Simulation summary

We ran r2SCAN on a Zn atom (bonded to 3 O and 1 H; to 4 O without the defect; 1.75 Å from the defect) at an O vacancy holding one H (charge +1; as H on metal; the missing O was bonded to 1 Ga and 2 Zn; nearest metals Ga at 1.8 Å, Zn at 1.9 Å, Zn at 2.6 Å, Zn at 3.4 Å and Ga at 3.4 Å) in a-GaZnO (Ga:Zn = 1:2) (remark: not checked against measurements; a learned potential made the glass; without the cell's charged background, about 0.2 eV higher per unit of positive charge; with the core hole its sign may differ) and found that its Zn 1s XPS binding energy shift (initial-state approximation) referenced to the mean of all Zn sites in the defect-free film is 0.77 eV and its initial-state contribution to the Zn 1s binding energy shift, referenced to the same atom with no defect present is 0.86 eV.
When monolayer InS isostructural with GaSe, on a monolayer of polar Ga2Se3 isostructural with α-In2Se3 (1×1 on 1×1 cells, the polar layer strained to fit, as the polar layer's dipole switches from away from GaSe-type InS to toward it) is calculated with r2SCAN+rVV10 (remark: not checked against measurements), the area-normalised change in total energy is 0.65 meV Å⁻², the change in the electrostatic potential step ΔV (vacuum above minus vacuum below) is 2.368 V and the change in the mean electrostatic potential at GaSe-type InS's atoms relative to the polar layer's is 1.154 V.
We ran HSE06 on cobalt replacing tin (Co_Sn) in rutile tin(IV) oxide (P42/mnm, #136) (charge +1, spin 1, about C2v symmetry, nucleus: Sn with 6 O at 2.05 to 2.11 Å, 3.7 Å from the atom with the most spin, mean of 4 alike) (remark: the ground state is unsure; the isotropic part lacks core polarization) and found that its principal ¹¹⁹Sn hyperfine coupling constant of smallest magnitude is -9.54 MHz, its intermediate-magnitude principal value of the ¹¹⁹Sn hyperfine tensor is -9.67 MHz and its principal ¹¹⁹Sn hyperfine coupling constant of largest magnitude is -10.3 MHz.
When the recoil ejection of MoN from the surface of initially bare Mo(110), then modified (added N: 3.6 per nm²) (kick along the outward normal to the group MoN as a whole with ligands that it shared with its neighbours, which has 10 Mo-Mo and 2 N-Mo bonds to the surface and whose Mo lies 1.08 Å below the highest atom, 0.84 nm² cell at 0 K) is calculated with r2SCAN molecular dynamics (remark: not checked against measurements), the outward kinetic energy of escaped molybdenum (estimated, 10.93 eV recoil) is 0.01 eV, the outward kinetic energy of escaped molybdenum (estimated, 11.53 eV recoil) is 0.04 eV and the outward kinetic energy of escaped molybdenum (estimated, 15.52 eV recoil) is 4.44 eV.
We ran ωB97M-V/SMD//B3LYP-D4 with 12 explicit outer waters on the aqueous-phase ligand exchange between [Zr(OH)4(H2O)2] and C3H7NO3 yielding [Zr(C3H6NO3)(OH)3(H2O)2] + H2O (ligand, in any protonation state: L-serinate) (remark: not checked against measurements, and ωB97M-V/SMD's mean absolute error on binding constants is 2.5 log units) and found that its decimal logarithm of the equilibrium constant K at 25 °C is 2.6 and its standard-state reaction Gibbs free energy (25 °C) is -14.9 kJ/mol.
We ran vdW-DF2 on ethanethiol adsorbed on clean Re(0001) (adsorbed as the whole molecule, 0.95 per square nanometre) (remark: the same calculation in r2SCAN+rVV10 missed its lab check; at best metastable, as a reacted form is lower in r2SCAN+rVV10) and found that its adsorption energy (negative if bound) is -0.81 eV.
We ran r2SCAN+rVV10 on the reaction SiMe3(NHSiMe3) → SiMe3* + NHSiMe3* (dissociative adsorption) on bare Si(100)-p(2×2) with buckled dimers (lateral cell size 1.18 nm²) (remark: so low a frequency is only rough) and found that its TS imaginary frequency (lower bound) is 114 1/cm.
We ran r2SCAN+rVV10 on the band of the rock of CH3 bonded to Si (4 modes per cell) at the reacting site after the step O-H* + SiMe2(NMe2)2 → O-SiMe2(NMe2)* + HNMe2 on hydroxylated α-Al2O3(0001) (15.3 bridging OH/nm²) (A_cell = 1.4 nm²) (remark: such values missed their lab check in r2SCAN+rVV10; the product may have lower forms) and found that its position of the band's lowest-lying mode in the harmonic approximation is 744 1/cm, its harmonic vibrational frequency of the band's highest mode is 834 1/cm, its band position in the harmonic approximation with the electric vector perpendicular to the surface is 812 1/cm and its harmonic wavenumber ν̃ probed by an in-plane electric field is 802 1/cm.
When N on O's site next to interstitial H in alpha-quartz GeO2 (P3121) (in its lowest form at each charge) is calculated with HSE06 (remark: not checked against measurements), the V_rel (q = 0) is 4.5 Å³, the strain derivative of the formation energy in charge state 0 under tensile biaxial strain in the (001) plane is -16 meV/%, the rate of change of the formation energy with uniaxial-stress tensile strain along [100], q = 0, lowest value over orientations is -23 meV/% and the strain derivative of the defect formation energy for uniaxial stress along [100] (tensile strain positive), charge state 0, maximum over defect orientations is 3 meV/%.
When the etch step HBr(g) → Br (on 3 Ti) + H (on 3 Ti) (HBr breaking its H-Br bond) on TiN(111) with Ti termination, clean (A = 0.93 nm² per surface cell) is calculated with rev-vdW-DF2//r2SCAN+rVV10 (remark: not checked against measurements; its electronic state is in doubt; r2SCAN+rVV10's magnetism here may be an artefact), the energy change from the separated reactants to the product is -3.93 eV.
We ran rev-vdW-DF2 on r2SCAN+rVV10 geometries on one NH3 molecule in GeS2 in non-crystalline form (site of lowest insertion energy in one supercell, nearest atom of the unperturbed glass 2.81 Å from its center, tightest contact N–Ge 2.00 Å) (remark: not checked against measurements; a learned potential made the glass; bonds of the glass change) and found that its dissolution energy (referenced to the free gas, negative if favorable) is -1.07 eV.
We ran optB88-vdW on rev-vdW-DF2 geometries on an ordered monolayer of the carboxylic acid C19H38O2 (R-COOH → RCOO* + ½ H2, R = octadecyl) on pristine (110) facet of Nb (coverage 4.34 molecules nm⁻², 1 per surface cell) (remark: not checked against measurements; a carboxylate has bent over, and binds through its carbon too) and found that its monolayer formation energy per molecule from the uncoated substrate and the vapor (negative values favorable) is -5.21 eV.
When gaseous SnH(CF3) (name: hydrido(trifluoromethyl)tin) is calculated with binary-encounter-Bethe (BEB) theory on Hartree-Fock orbitals with an ωB97M-V threshold (remark: this method missed its lab check), the maximum total electron-impact ionization cross section is 8.24 Å².
When an O atom (bonded to 4 In; 3.57 Å from the defect) at an O vacancy holding two H (charge 0; as two H on metals; the missing O was bonded to 2 In and 2 Zn; nearest metals In at 2.0 Å, Zn at 2.0 Å, Zn at 2.2 Å, In at 2.7 Å and Ga at 3.3 Å) in amorphous InGaZnO4 (cooled at 3 K/ps) is calculated with r2SCAN (remark: such values missed their lab check; a learned potential made the glass), the ¹⁷O quadrupole coupling C_Q (eQV_zz/h) is 1.19 MHz and the electric field gradient asymmetry parameter is 0.50.
When a gallium–boron defect pair (Ga_Si–B_C) in 4H-carborundum (most stable geometry for each charge state) is calculated with r2SCAN (remark: not checked against measurements), the relaxation volume for q = -1, EF at the VBM is 8.9 Å³, the V_rel (q = -1, EF = CBM) is 8.6 Å³, the change in formation energy per unit tensile biaxial strain in the (001) plane for charge state -1 with the Fermi level at the valence band maximum is -168 meV/%, the lowest slope of formation energy vs. tensile strain among defect orientations, uniaxial stress along [100], charge -1, Fermi level at the valence band maximum is -112 meV/% and the formation energy change per unit tensile strain under [100] uniaxial stress, highest value over orientations, q = -1, EF at the valence band maximum is -45 meV/%.
We ran optB86b-vdW on r2SCAN geometries on Pt on Ni's site in Ni3Si (Pm-3m) (rich limits set by the pure elements or spontaneous vacancies, ignoring other compounds) (remark: not checked against measurements) and found that its solution energy of Pt under Ni-rich conditions, relative to bulk Pt is 0.20 eV and its solution energy of Pt under Si-rich conditions, relative to bulk Pt is -0.40 eV.